Computed values

| crystal | theory | remark | segregation energy of the defect from the RhAl lattice interior (negative = trapped at the boundary) [eV] |
|---|---|---|---|
| diffusion of the substitutional Si–Al-vacancy pair along the Σ3 (111)[1-10] STGB of CsCl-type RhAl | DFT-PBEsol | not checked against measurements | -1.38 |